{"formula": "V3O2F6", "sg": "#2", "xc": "r2SCAN+U", "electron density-of-states effective mass [m₀]": 4.7, "effective density of states in the conduction band at 300 K [cm^-3]": 2.6e+20, "separation between the lowest conduction band and the next one of the same spin [eV]": 0.02, "exchange splitting between the conduction band minima of the two spin channels [eV]": 1.07, "mh* [m₀]": 8.0, "valence-band density-of-states effective mass [m₀]": 7.7}
{"formula": "PtAuZn2", "sg": "Pmm2", "xc": "r2SCAN", "5d-projected electron count per Pt site in the occupied bands": 9.3, "occupied Pt 5d band centre relative to EF [eV]": -3.38, "5d-projected electron count per Au site in the occupied bands": 9.8, "occupied Au 5d band centre relative to EF [eV]": -5.33, "3d-projected electron count per Zn site in the occupied bands": 10, "occupied Zn 3d band centre relative to EF [eV]": -7.74}